Calculated properties

amorphous In-Ga-Zn oxide (In:Ga:Zn = 1:3:6), O atom (neighbours Zn at 1.92 Å (which has 3 O), Ga at 1.95 Å (3 O), Zn at 2.03 Å (4 O), In at 2.33 Å (6 O); 2.22 Å from the defect) at an O vacancy holding one H (charge -1; as H on metal; the missing O was bonded to 2 In, 1 Ga and 1 Zn; nearest metals In at 2.0 Å, Zn at 2.0 Å, Ga at 2.5 Å, In at 2.6 Å and Zn at 3.1 Å) by HSE06 ΔSCF on r2SCAN geometries (remark: not checked against measurements; a learned potential made the glass; the structure isn't a minimum in HSE06; metals trap two of the electrons, and in HSE06 such forms are almost never as stable as charge +1; includes a lasting rearrangement of the glass; without the cell's charged background, about 0.2 eV higher per unit of positive charge) => O 1s core-level binding energy shift relative to the O average in the defect-free film -0.39 eV
ligand dissociation AlH₂(N(CH₃)₃)* → AlH₂* + N(CH₃)₃* on the Al/Sc-terminated (111) facet of Al₃Sc by RPBE//rev-vdW-DF2 (remark: this method puts whole depositions too far uphill) => ΔEr (each adsorbed species calculated separately) 0.19 eV